Calculated properties

We ran r2SCAN+U on NiV2(NH3)2O6 (space group Pnma) and found that its average Ni Bader charge is 1.38 e, its average V Bader charge is 2.28 e, its average O Bader charge is -1.03 e, its average N Bader charge is -1.13 e and its average H Bader charge is 0.42 e.